Simulation summary

[hybrid DFT (HSE06)] diamond cubic Si (Fd-3m), interstitial vanadium (V, which isn't a vacancy), charge +1, spin 2, about D2d symmetry, nucleus: Si with 4 Si at 2.35 to 2.36 Å, 5.95 Å from the atom with the most spin, mean of 8 alike (remark: the ground state is unsure): spin density integrated over the atom's Voronoi cell = 0.007 electrons, s-orbital spin population in the atom's PAW sphere = 0.001 electrons, p-orbital spin population in the atom's PAW sphere = 0.002 electrons